Formula & System & Method & Remark & ΔH$_{rxn}$(298 K) [eV] \\
\hline
reaction Ru(PhEt)(chd)(g) + 37/3 O3(g) → Ru(s) + 14 CO2(g) + 9 H2O(g) & PhEt: ethylbenzene, chd: 1,3-cyclohexadiene & ωB97M(2) with measured sublimation enthalpies & the same calculation in ωB97M-V missed its lab check & -102.62 \\
the reaction TiCpCl3(g) + 2 SiCl4(g) + 13 H2(g) → TiSi2(s) + 5 CH4(g) + 11 HCl(g) & - & ωB97M-V with measured sublimation enthalpies and rev-vdW-DF2's formation energy of the solid & this method missed its lab check & 2.86 \\
reaction Ni(EtCp)2(g) + SiCl4(g) + H2(g) → NiSi(s) + 2 cyclo[C(CHCH3)CHCHCHCH](g) + 4 HCl(g) & - & ωB97M(2) with measured sublimation enthalpies and rev-vdW-DF2's formation energy of the solid & the same calculation in ωB97M-V missed its lab check & 4.42 \\
reaction 2 NiCp(NO)(g) + 3 Al(CH3)3(g) + 21/2 H2(g) → Ni2Al3(s) + 2 CpH(g) + 9 CH4(g) + 2 NH3(g) + 2 H2O(g) & - & ωB97M(2) with measured sublimation enthalpies and rev-vdW-DF2's formation energy of the solid & the same calculation in ωB97M-V missed its lab check & -13.63 \\
the reaction Sc(Me-amd)Cp2(g) + 27/5 Al(CH3CH(CH2)CH3)3(g) → Al3Sc(s) + 12/5 AlCp(g) + 81/5 CH3C(CH2)CH3(g) + 2 HCN(g) + 53/5 H2(g) & Me-amd: N,N'-dimethylacetamidinate & CCSD(T) with measured sublimation enthalpies and rev-vdW-DF2's formation energy of the solid & - & 17.76 \\
reaction Pt(MeCp)(CH3)3(g) + 18 N2O(g) → Pt(s) + 9 CO2(g) + 8 H2(g) + 18 N2(g) & - & ωB97M-V with measured sublimation enthalpies & this method missed its lab check & -54.67 \\
Ni(CH$_{2}$CHCH$_{2}$)$_{2}$(g) + 17 O$_{3}$(g) → Ni(s) + 6 CO$_{2}$(g) + 17 O$_{2}$(g) + 5 H$_{2}$O(g) & - & ωB97M-V with measured sublimation enthalpies & this method missed its lab check & -71.01 \\
the reaction TaH3Cp2(g) + 2 SiH3CH3(g) → TaSi2(s) + 2 CpH(g) + 2/3 CH3CCH(g) + 31/6 H2(g) & - & CCSD(T) with measured sublimation enthalpies and rev-vdW-DF2's formation energy of the solid & - & 1.72 \\
reaction Ru(Me-amd)2(CO)2(g) + Al(C2H5)3(g) → RuAl(s) + 5 C2H4(g) + 4 HCN(g) + 2 CO(g) + 9/2 H2(g) & Me-amd: N,N'-dimethylacetamidinate & ωB97M(2) with measured sublimation enthalpies and rev-vdW-DF2's formation energy of the solid & the same calculation in ωB97M-V missed its lab check & 8.81 \\
the reaction Co(iPr-dad)2(g) + SiH4(g) → CoSi(s) + iPr-dad(g) + CH3CH(CH3)NCCHNC(CH3)CH3(g) + 3 H2(g) & iPr-dad: 1,4-diisopropyl-1,4-diazabutadiene & ωB97M-V with measured sublimation enthalpies and rev-vdW-DF2's formation energy of the solid & this method missed its lab check & 0.61 \\
the reaction MoBr4(g) + 4 SiH2I2(g) → MoSi2(s) + 2 SiBr2(g) + 8 HI(g) & - & ωB97M(2) with measured sublimation enthalpies and rev-vdW-DF2's formation energy of the solid & the same calculation in ωB97M-V missed its lab check & 3.48 \\
reaction 5 Ti(CH3)2Cp2(g) + 13 SiCl4(g) + 36 H2(g) → Ti5Si3(s) + 10 cyclo[CH(SiH3)CHCHCHCH](g) + 5 C2H4(g) + 52 HCl(g) & - & CCSD(T) with measured sublimation enthalpies and rev-vdW-DF2's formation energy of the solid & - & 48.07 \\
the reaction W((CH3)3CN)2(N(CH3)2)2(g) + 12 HCOOH(g) → W(s) + 24 CO(g) + 27 H2(g) + 2 N2(g) & - & ωB97M-V with measured sublimation enthalpies & this method missed its lab check & 22.70 \\
reaction Ni(EtCp)2(g) + Al(CH3)3(g) → NiAl(s) + 2 cyclo[C(CHCH3)CHCHCHCH](g) + 3/2 C2H4(g) + 5/2 H2(g) & - & ωB97M(2) with measured sublimation enthalpies and rev-vdW-DF2's formation energy of the solid & the same calculation in ωB97M-V missed its lab check & 2.73 \\
reaction Ir(EtCp)(chd)(g) → Ir(s) + cyclo[C(CHCH3)CHCHCHCH](g) + C6H6(g) + 3/2 H2(g) & chd: 1,3-cyclohexadiene & ωB97M-V with measured sublimation enthalpies & this method missed its lab check & 0.76 \\
reaction 1/2 [Cu(Me-amd)]2(g) + 5/2 H2O2(g) → Cu(s) + CH3NC(CH3)NCO(g) + 4 H2O(g) & Me-amd: N,N'-dimethylacetamidinate & ωB97M(2) with measured sublimation enthalpies & the same calculation in ωB97M-V missed its lab check & -7.46 \\